| Crystal | Space group | Case | Theory | Remark | Result |
|---|---|---|---|---|---|
| MgVRuCo | F-43m | neutral Mg-on-Co antisite, 32-atom cell | PBEsol+DMFT | - | largest lasting magnetic moment of any d shell in the paramagnetic regime 0.135 Bohr magnetons; largest unscreened (instantaneous) d-shell local moment 1.870 Bohr magnetons |
| Mg₄Sc₅Ni | P4/mmm, no. 123 | - | HSE06 | doubtful: a missing or small moment may come from starting with too little spin, or none | maximum local spin moment 0.003 Bohr magnetons |
| ordered Mg₀.₂₅Zn₀.₇₅O | - | (100)-oriented film, ca. 11 Å thick, outermost zinc exchanged for tin | PBEsol | - | VBM depth below vacuum 4.61 eV |
| CaWO₄ | I4₁/amd, no. 141 | F at the O position, substituted fraction x = 1/24 | r2SCAN+rVV10 | - | total spin moment per cell 1 Bohr magnetons |
| Ca₄AlSn₃ | C2/c, no. 15 | Na at the Ca position, substituted fraction x = 1/16 | PBEsol | doubtful | substitution energy 0.97 eV |
| (112̄0) CdZn₄Se₂Te₃ surface | R3m, no. 160 | 6.3 Å thin film | HSE06 | - | average nearest-neighbor distance 2.537 Å; slab thickness d between the centres of the outermost atoms 5.087 Å; minimum nearest-neighbour distance 2.399 Å |
| In₇AsSb₆ | I4̄m2, no. 119 | Sn at the In position (site 2 of 4), substituted fraction x = 1/14 | HSE06 | doubtful: it includes the strain energy of another functional's geometry | substitution energy 1.05 eV |
| RuZnSn4 | I4/mcm | neutral Zn-on-Ru antisite, 24-atom cell | HSE03 | - | density of electronic states g(E) within roughly 0.4 eV on either side of the Fermi level 0.372 states/eV per atom |
| Sr₂NbSbO₇ | Cm, no. 8 | - | SOGGA11 | doubtful: it includes the strain energy of another functional's geometry | E_mix (ref. Sr₂Nb₂O₇ and Sr₂Sb₂O₇, both Cmc21) -15.34 meV per atom |
| CeSi2 | I41/amd | - | BEEF-vdW | - | density of electronic states g(E) within roughly 0.2 eV on either side of the Fermi level 1.858 states/eV per atom |
| Sc₂Rh₄InAl | P4/mmm, no. 123 | - | PBEsol+DMFT | - | largest lasting magnetic moment of any d shell in the paramagnetic regime 0.012 Bohr magnetons; largest unscreened (instantaneous) d-shell local moment 1.164 Bohr magnetons; mass enhancement m*/m 1.052 |
| Sc₃SnO | C2/m, no. 12 | Ti at the Sn position, substituted fraction x = 1/6 | r2SCAN | - | substitution energy 1.53 eV |
| SrAs | Immm, no. 71 | - | WC | - | calculated band gap Eg 0.00 eV |
| Cd2Zn3S2Te3 | Cm | In substituting for Cd (next to 4 Te), 1 in 6 | HSE06 | - | calculated largest energy gap near the Fermi level 0.866 eV; calculated energy separation between the highest filled and lowest empty states 0.000 eV |
| LaCu₂ | - | (110)-oriented film, thickness ≈ 13 Å | HSE06 | - | density of electronic states g(E) within roughly 0.2 eV on either side of the Fermi level 0.545 states/eV per atom |
| (110) V₂WFe surface | Fm3̄m, no. 225 | 10.4 Å thin film | r2SCAN+rVV10 | doubtful | net magnetic moment μ 0.17 μB/atom |
| VNi₂Al | Fm3̄m, no. 225 | Sn at the Al position, substituted fraction x = 1/8 | PBEsol | - | density of electronic states g(E) within roughly 0.4 eV on either side of the Fermi level 1.042 states/eV per atom |
| LaY4Se5 | R-3m | neutral Y vacancy (site 1 of 2), 30-atom cell, from the pure elements | LDA | doubtful: it includes the strain energy of another functional's geometry | formation energy E_f 1.27 eV |
| RbNaPb₂As₂ | P3m1, no. 156 | Sb at the Pb position (site 2 of 2), substituted fraction x = 1/8 | LDA | doubtful | substitution energy 0.41 eV |
| In₃As₂Sb | P3̄m1, no. 164 | neutral In vacancy defect (next to 6 As), 24-atom supercell, elemental reference states | r2SCAN | doubtful: it includes the strain energy of another functional's geometry | formation energy E_f 1.64 eV |
| (100) Hf₂Co₂Au surface | P4/mbm, no. 127 | 3.5 Å thin film | r2SCAN | doubtful | electron spin polarization in an energy window around EF -12.15 % |
| T2-phase Ta₅B₂Ge | - | - | r2SCAN+D3(BJ)-ATM | - | density of electronic states g(E) within roughly 0.4 eV on either side of the Fermi level 0.311 states/eV per atom |
| Hf6VCN6 | I4/mmm | - | PBEsol | - | density of electronic states g(E) within roughly 0.4 eV on either side of the Fermi level 0.376 states/eV per atom; Voigt–Reuss–Hill shear modulus 169.8 GPa; isotropic Young's modulus in the Voigt–Reuss–Hill (VRH) scheme 423.6 GPa; elastic modulus C11 523.6 GPa; elastic modulus C12 223.9 GPa; elastic modulus C13 123.0 GPa |
| Ir5In3 | Cmmm | neutral Ir vacancy (site 2 of 3), 32-atom cell, In-rich | HSE06 | doubtful: it includes the strain energy of another functional's geometry | formation energy E_f 0.76 eV |
| Fe₅Co₃B₈ | Cm, no. 8 | - | BEEF-vdW | - | density of electronic states g(E) within roughly 0.4 eV on either side of the Fermi level 0.724 states/eV per atom; electron spin polarization in an energy window around EF -56.96 %; maximum local spin moment 1.148 Bohr magnetons |
| CaCo6Sb4 | P-6m2 | Pb substituting for Sb (9-fold site), 1 in 12 | PBEsol | - | lattice parameter a 7.160 Å; cell length c 3.881 Å; mean distance between the dopant and its 9 nearest neighbours 2.581 Å; volumetric strain based on volume per atom 0.943 % |
| (010) ordered Hg₀.₇₅Zn₀.₂₅S surface | Cm, no. 8 | 8.1 Å thin film | HSE06 | - | VBM depth below vacuum 6.26 eV |
| NbNi | P4/mmm | (110) surface, 5.7 Å film | optB88-vdW | - | calculated band gap Eg 0.00 eV |
| MgSnCoF₆ | P312, no. 149 | - | HSE06 | - | lattice parameter a 5.337 Å; cell length c 5.141 Å; density 4.137 g/cc; average nearest-neighbor distance 2.052 Å; minimum nearest-neighbour distance 1.997 Å |
| Nb2Mo3S7Se3 | Cm | - | r2SCAN+D3(BJ) | - | E_form -1.06 eV/atom |
| Ag2Cu3Al8 | Cmmm | Zn substituting for Ag, 1 in 4 | r2SCAN | - | substitution energy 0.21 eV |
| Ca2BN2Cl | Pnma | (001) surface, 9.0 Å film | r2SCAN | - | electron affinity (EA) 2.55 eV |